| Formula | Symmetry | Case | Functional | Remark | ⁶⁹Ga isotropic hyperfine coupling [MHz] | Ga-69 dipolar hyperfine constant A_dip (A∥ = A_iso + 2A_dip) [MHz] |
|---|---|---|---|---|---|---|
| wurtzite GaN | P63mc | O on N's site next to a vacancy of Ga, charge +1, spin 3/2, about Cs symmetry, nucleus: Ga with 4 N at 1.93 to 1.95 Å, 1.94 Å from the atom with the most spin, mean of 2 alike | PBEsol on HSE06 geometries | a state with opposed spins is lower; the ground state is unsure; the isotropic part lacks core polarization | -29.2 | 0.56 |
| InGaZnO4 | P2/m | vacancy of O next to a vacancy of Zn, Ga and Zn ordered in rows, charge +1, spin 1/2, on the O site with 2 Ga and 2 Zn at a mean 1.99 Å, about C1 symmetry, nucleus: Ga with 4 O at 1.84 to 1.96 Å, 3.84 Å from the atom with the most spin | PBEsol on HSE06 geometries | the isotropic part lacks core polarization | -19.9 | 0.09 |
| beta-gallia | - | complex formed by the Ga vacancy and Si replacing Ga, charge -1, spin 1/2, on the Ga site with 4 O at a mean 1.84 Å and the Ga site with 4 O at a mean 1.84 Å, about Cs symmetry, nucleus: Ga with 6 O at 1.91 to 2.05 Å, 2.05 Å from the atom with the most spin, mean of 2 alike | r2SCAN on HSE06 geometries | this charge is never the stable one; the isotropic part lacks core polarization; in a test radical the isotropic part was over 25% off the all-electron value | -87.9 | 0.90 |
| zinc-blende gallium(III) phosphide | - | Ga vacancy, charge -1, spin 1, about C3v symmetry, nucleus: Ga with 4 P at 2.36 to 2.39 Å, 2.36 Å from the atom with the most spin, mean of 6 alike | DD-PBE0 on HSE06 geometries | the isotropic part lacks core polarization | -7.97 | 2.85 |